[the study of doping limits (r²SCAN, against HSE06's band edges)] PrYSiO4Te (Pbcm): p-type pinning energy relative to the VBM = -0.01 eV, n-type pinning energy below the CBM = 1.12 eV
[r²SCAN+U] Mg3Mn3V4O16 (R32): maximum local magnetic moment = 4.11 μB, saturation magnetic polarisation Js = 0.00 T, energy change from FM to the most stable non-FM ordering = -8 meV per magnetic atom
[r2SCAN] yttrium tungstate (P2_13): incompressibility = 34 GPa
[G0W0 from r²SCAN (with r²SCAN's spin-orbit coupling added)] cadmium hydroxychloride (P6_3mc): calculated lowest direct energy gap at the G0W0 level including spin–orbit interaction = 4.92 eV, calculated minimum direct gap minus fundamental gap from G0W0 with spin-orbit coupling = 0.00 eV
[r2SCAN] RaBa23Bi15O60(NO4) (R3m): crystal binding energy relative to isolated atoms = 4.48 eV atom⁻¹
[HSE06] InGa2S4 (Imm2): calculated smallest direct band-gap energy Eg,dir = 2.84 eV, calculated band gap with SOC = 2.74 eV
[r²SCAN+rVV10] Ni3ZnC (Pm-3m): theoretical density = 8.17 g/cm3, formation energy ΔEcp relative to the most competing phases = 110 meV atom⁻¹, crystal binding energy relative to isolated atoms = 4.87 eV atom⁻¹, density of states at the Fermi level = 0.89 per eV per atom
[HSE06] Cu3Ga3Si5P8S4 (C2): volume = 18.9 Å^3/atom
[r²SCAN+rVV10] Rb2Ba5Hf2O8 (I4mm): energy of formation for a particle 5 nanometres in size = -2.718 eV atom⁻¹
[r2SCAN] CoTcSi14N32 (P-1): incompressibility = 340 GPa
[r2SCAN] Pt2TiAl (P6_3/mmc): volume = 15.9 Å^3/atom
[r2SCAN] SiB3 (Imma): ΔEf = -0.04 eV atom⁻¹
[HSE06] Zn2SF2 (P42/nmc): calculated smallest direct band-gap energy Eg,dir = 3.65 eV
[r²SCAN+U] Ni8Cr2O11(0001) (P-3): surface energy = 1.46 J/m²
[r2SCAN] BaHfN2 (Pna2_1), neutral point defect V_{N}, at the N-rich extreme: E_form = 4.28 eV
[HSE06] Sr2LaAlO5 (C2): calculated smallest direct band-gap energy Eg,dir = 5.43 eV, theoretical density = 5.48 g/cm3
[r2SCAN] Ca4LaPd3 (I4/mcm), point defect H_{i}: total magnetic moment of the cell with one extra H atom relative to the pristine cell = 0.00 μB
[r2SCAN] MgZn3O4(010) (Cm): surface energy = 1.26 J/m²
[r²SCANh] alpha-PbO2-type manganese(II) fluoride: ΔEf = -3.03 eV atom⁻¹; vs observed: MnF2 (P42/mnm): formation enthalpy = -190 kcal/mol, or -2.75 eV/atom (298 K)
[r2SCAN] Ba4IrO6 (R-3c): theoretical density = 7.25 g/cm3, formation energy ΔEcp relative to the most competing phases = -9 meV atom⁻¹, crystal binding energy relative to isolated atoms = 5.32 eV atom⁻¹
[GW (G0W0 from r²SCAN)] Pb2MgNb2O10 (P2_1), start: r²SCAN: calculated band-gap energy = 1.82 eV
[r2SCAN] YMnFeO4 (P2/m): incompressibility = 152 GPa
[r2SCAN] Ti2WAl (Fm-3m): ΔEf = -0.27 eV atom⁻¹
[r2SCAN] Sr3Ca3Sc2Ir2O12 (R32): magnetic moment = 0.00 Bohr magnetons per atom
[r2SCAN] NaZr2N2Cl2 (R-3m): volume = 17.2 Å^3/atom
[HSE06] DyUO4 (Fd-3m) (remark: 4f levels left out): calculated smallest direct band-gap energy Eg,dir = 2.65 eV
[r²SCAN+U+rVV10] Ni6Nb2Mo2O17 (R32): ΔEf = -1.83 eV atom⁻¹
[DD-r²SCANH with spin-orbit coupling] Pb4SF6 (R-3m): calculated band-gap energy = 3.21 eV
[r²SCAN+U, at the ground state's structure] Lu3YO6 (R-3), site: Y2: Ce(III) 5d level depth below EC (est.) = 0.29 eV
[r²SCAN+rVV10] In4Se5S (I-4m2): volume = 26.9 Å^3/atom
[r2SCAN] YCo4B2C (Cmmm), (151) surface: surface energy = 2.08 J/m²
[r2SCAN] HfZr2C2 (C2/c): magnetic moment = 0.00 Bohr magnetons per atom